Computed values

tetragonal GaAgS2 was studied in SCAN, where its onset of strong absorption (10 per μm) equals 2.895 eV, its reflectance at 589 nm equals 22.46 %, its refractive index at 589 nm equals 2.792, its extinction coefficient at 589 nm equals 0.155, its refractive index at 193 nm equals 2.562 and its extinction coefficient at 193 nm equals 1.574. In experiments on it, the refractive index is 2.4 (chalcopyrite). hexagonal WMoS4 (P-6m2, #187) was studied in HSE, where its onset of strong absorption (10 per μm) equals 2.316 eV, its reflectance at 589 nm equals 38.85 %, its refractive index at 589 nm equals 4.307, its extinction coefficient at 589 nm equals 0.086, its refractive index at 193 nm equals 2.183 and its extinction coefficient at 193 nm equals 2.626. Within r²SCAN, YAlCO (P63mc) is found to have an onset of strong absorption (10 per μm) of 2.798 eV, a reflectance at 589 nm of 24.05 %, a refractive index at 589 nm of 2.925, an extinction coefficient at 589 nm of 0.000, a refractive index at 193 nm of 2.194 and an extinction coefficient at 193 nm of 1.049. cubic AgSrBaSb (F-43m, #216) (on the lattice of BaSrAgBi) was studied in r²SCAN, where its onset of strong absorption (10 per μm) equals 0.806 eV, its reflectance at 589 nm equals 29.99 %, its refractive index at 589 nm equals 2.917, its extinction coefficient at 589 nm equals 1.151, its refractive index at 193 nm equals 0.913 and its extinction coefficient at 193 nm equals 1.469. Mg2ZrTiO6 (R3) (+3% biaxial strain in the (11-20) plane) was studied in HSEsol, where its onset of strong absorption (10 per μm) equals 5.306 eV, its reflectance at 589 nm equals 11.75 %, its refractive index at 589 nm equals 2.043, its extinction coefficient at 589 nm equals 0.000, its refractive index at 193 nm equals 2.195 and its extinction coefficient at 193 nm equals 0.747. orthorhombic Bi2SrS4 (Cmcm, #63) was studied in MS-B86bl, where its onset of strong absorption (10 per μm) equals 2.106 eV, its reflectance at 589 nm equals 40.17 %, its refractive index at 589 nm equals 4.409, its extinction coefficient at 589 nm equals 0.465, its refractive index at 193 nm equals 1.326 and its extinction coefficient at 193 nm equals 1.356. trigonal PbSrK2Ge2O7 (P3, #143) was studied in GGA-PBEsol, where its onset of strong absorption (10 per μm) equals 3.618 eV, its reflectance at 589 nm equals 11.04 %, its refractive index at 589 nm equals 1.995, its extinction coefficient at 589 nm equals 0.000, its refractive index at 193 nm equals 1.865 and its extinction coefficient at 193 nm equals 1.024. orthorhombic InB3N2P2 (Pmm2, #25) (+1.5% biaxial strain in the (010) plane) was studied in mBJ, where its onset of strong absorption (10 per μm) equals 1.185 eV, its reflectance at 589 nm equals 32.20 %, its refractive index at 589 nm equals 3.014, its extinction coefficient at 589 nm equals 1.292, its refractive index at 193 nm equals 2.006 and its extinction coefficient at 193 nm equals 0.882. Within r²SCAN, titanite-type CaGe2O5 (C2/c) is found to have an onset of strong absorption (10 per μm) of 5.049 eV, a reflectance at 589 nm of 9.728 %, a refractive index at 589 nm of 1.907, an extinction coefficient at 589 nm of 0.000, a refractive index at 193 nm of 2.176 and an extinction coefficient at 193 nm of 0.381. triclinic AlInCu2SSe3 (P1, #1) was studied in HSE, where its onset of strong absorption (10 per μm) equals 2.960 eV, its reflectance at 589 nm equals 22.64 %, its refractive index at 589 nm equals 2.793, its extinction coefficient at 589 nm equals 0.235, its refractive index at 193 nm equals 2.349 and its extinction coefficient at 193 nm equals 1.623. chalcopyrite InAgSe2 was studied in r²SCAN, where its onset of strong absorption (10 per μm) equals 1.976 eV, its reflectance at 589 nm equals 26.99 %, its refractive index at 589 nm equals 3.055, its extinction coefficient at 589 nm equals 0.543, its refractive index at 193 nm equals 2.117 and its extinction coefficient at 193 nm equals 2.012. Measurements on InAgSe2 (I-42d) find a refractive index of 2.62 (chalcopyrite, at 10600 nm). monoclinic BiSeBr (P21/m, #11) was studied in r2SCAN+D3(BJ), where its onset of strong absorption (10 per μm) equals 2.698 eV, its reflectance at 589 nm equals 29.95 %, its refractive index at 589 nm equals 3.414, its extinction coefficient at 589 nm equals 0.101, its refractive index at 193 nm equals 0.547 and its extinction coefficient at 193 nm equals 1.642. Within TM, tetragonal Pb4CaS5 (I4/m, #87) is found to have an onset of strong absorption (10 per μm) of 1.918 eV, a reflectance at 589 nm of 39.53 %, a refractive index at 589 nm of 4.265, an extinction coefficient at 589 nm of 0.704, a refractive index at 193 nm of 1.200 and an extinction coefficient at 193 nm of 2.049. Within r²SCAN, orthorhombic In2TeO6 (Cmce, #64) is found to have an onset of strong absorption (10 per μm) of 3.265 eV, a reflectance at 589 nm of 15.24 %, a refractive index at 589 nm of 2.271, an extinction coefficient at 589 nm of 0.134, a refractive index at 193 nm of 2.075 and an extinction coefficient at 193 nm of 0.636. Pb3SnSe3Te (Amm2) was studied in TASK, where its onset of strong absorption (10 per μm) equals 1.828 eV, its reflectance at 589 nm equals 46.68 %, its refractive index at 589 nm equals 5.044, its extinction coefficient at 589 nm equals 1.145, its refractive index at 193 nm equals 0.676 and its extinction coefficient at 193 nm equals 1.628. Within PBEsol0, rhombohedral GeCl3 (R-3, #148) (at 4 GPa) is found to have an onset of strong absorption (10 per μm) of 5.723 eV and an extinction coefficient at 589 nm of 0.000. HgBrI (Cmc21) was studied in DD-RSH-CAM, where its onset of strong absorption (10 per μm) equals 4.744 eV, its reflectance at 589 nm equals 12.19 %, its refractive index at 589 nm equals 2.073, its extinction coefficient at 589 nm equals 0.000, its refractive index at 193 nm equals 2.572 and its extinction coefficient at 193 nm equals 0.673. rhombohedral Al2Zn3S5Se (R3, #146) (+3% biaxial strain in the (0001) plane) was studied in r²SCAN, where its onset of strong absorption (10 per μm) equals 3.922 eV, its reflectance at 589 nm equals 17.29 %, its refractive index at 589 nm equals 2.423, its extinction coefficient at 589 nm equals 0.000, its refractive index at 193 nm equals 2.409 and its extinction coefficient at 193 nm equals 1.593. Within DFT-LDA, antifluorite Mg2Ge (Fm-3m) (+2% uniaxial strain along [001], other dimensions held) is found to have an onset of strong absorption (10 per μm) of 1.494 eV, a reflectance at 589 nm of 53.09 %, a refractive index at 589 nm of 5.966, an extinction coefficient at 589 nm of 1.532, a refractive index at 193 nm of 0.391 and an extinction coefficient at 193 nm of 2.052. Experimentally, unstrained Mg2Ge (Fm-3m) has a refractive index of 3.73. Within TASK, hexagonal LiICl2 (P63/mmc, #194) (at 2 GPa) is found to have an onset of strong absorption (10 per μm) of 4.234 eV, a reflectance at 589 nm of 11.55 %, a refractive index at 589 nm of 2.030, an extinction coefficient at 589 nm of 0.016, a refractive index at 193 nm of 0.965 and an extinction coefficient at 193 nm of 0.418. Within GGA-PBEsol, zinc-blende MgTe (-3% uniaxial strain along [111]) is found to have an onset of strong absorption (10 per μm) of 3.437 eV, a reflectance at 589 nm of 21.69 %, a refractive index at 589 nm of 2.744, an extinction coefficient at 589 nm of 0.002, a refractive index at 193 nm of 1.438 and an extinction coefficient at 193 nm of 2.497. Within evGW0@r2SCAN, tetragonal Zr2CaSrO6 (P4/mmm, #123) is found to have an onset of strong absorption (10 per μm) of 6.356 eV, a reflectance at 589 nm of 10.41 %, a refractive index at 589 nm of 1.953, an extinction coefficient at 589 nm of 0.000, a refractive index at 193 nm of 2.659 and an extinction coefficient at 193 nm of 0.188. rhombohedral TiMgO3 (R-3c, #167) was studied in HSE, where its onset of strong absorption (10 per μm) equals 4.411 eV, its reflectance at 589 nm equals 13.70 %, its refractive index at 589 nm equals 2.175, its extinction coefficient at 589 nm equals 0.000, its refractive index at 193 nm equals 2.120 and its extinction coefficient at 193 nm equals 1.501. Experimentally, TiMgO3 (geikielite (hexagonal), R-3) has a refractive index of 2.19 (mean index). monoclinic OsO4 (C2/c, #15) (at 1.5 GPa) was studied in HSE06+D3, where its onset of strong absorption (10 per μm) equals 4.709 eV, its reflectance at 589 nm equals 12.85 %, its refractive index at 589 nm equals 2.117, its extinction coefficient at 589 nm equals 0.000, its refractive index at 193 nm equals 1.455 and its extinction coefficient at 193 nm equals 0.845. orthorhombic Mg3SSe2 (Immm, #71) was studied in DFT-LDA, where its onset of strong absorption (10 per μm) equals 3.668 eV, its reflectance at 589 nm equals 23.02 %, its refractive index at 589 nm equals 2.844, its extinction coefficient at 589 nm equals 0.001, its refractive index at 193 nm equals 2.275 and its extinction coefficient at 193 nm equals 2.021. CsCl-type SrTe (Pm-3m, #221) (at 1 GPa) was studied in r²SCAN, where its onset of strong absorption (10 per μm) equals 2.238 eV, its reflectance at 589 nm equals 28.58 %, its refractive index at 589 nm equals 3.265, its extinction coefficient at 589 nm equals 0.308, its refractive index at 193 nm equals 1.722 and its extinction coefficient at 193 nm equals 1.902. Measurements on SrTe (Fm-3m) at ambient pressure find a refractive index of 2.408 (at 589 nm). Within mBJ, orthorhombic CdCu2SiTe4 (Fmm2, #42) is found to have an onset of strong absorption (10 per μm) of 1.768 eV, a reflectance at 589 nm of 29.61 %, a refractive index at 589 nm of 3.116, an extinction coefficient at 589 nm of 0.874, a refractive index at 193 nm of 1.861 and an extinction coefficient at 193 nm of 1.981. CdHg2Zn3Se6 (Pmm2) was studied in GGA-PBEsol, where its onset of strong absorption (10 per μm) equals 1.874 eV, its reflectance at 589 nm equals 32.96 %, its refractive index at 589 nm equals 3.416, its extinction coefficient at 589 nm equals 0.938, its refractive index at 193 nm equals 2.143 and its extinction coefficient at 193 nm equals 1.804. tetragonal GaNaTe2 (P-4m2, #115) (+0.5% biaxial strain in the (001) plane) was studied in r²SCAN, where its onset of strong absorption (10 per μm) equals 2.642 eV, its reflectance at 589 nm equals 22.83 %, its refractive index at 589 nm equals 2.823, its extinction coefficient at 589 nm equals 0.129, its refractive index at 193 nm equals 1.753 and its extinction coefficient at 193 nm equals 2.131. Within DD-RSH-CAM, Cs4Pb2Cl4IBr3 (Amm2) (remark: doubtful: the k-mesh, or the interpolation on it, may be too coarse) is found to have an onset of strong absorption (10 per μm) of 4.486 eV. Within r2SCANh, orthorhombic Zr2N2Te (Immm, #71) (+2% biaxial strain in the (001) plane) is found to have an onset of strong absorption (10 per μm) of 2.959 eV, a reflectance at 589 nm of 27.61 %, a refractive index at 589 nm of 3.214, an extinction coefficient at 589 nm of 0.049, a refractive index at 193 nm of 2.010 and an extinction coefficient at 193 nm of 1.524. Within evGW@r2SCAN, perovskite MgGeO3 is found to have an onset of strong absorption (10 per μm) of 6.842 eV, a reflectance at 589 nm of 7.841 %, a refractive index at 589 nm of 1.778, an extinction coefficient at 589 nm of 0.000, a refractive index at 193 nm of 2.097 and an extinction coefficient at 193 nm of 0.029. In the lab, MgGeO3 (phase not stated) shows a refractive index of 1.741 (at 589 nm, least principal value).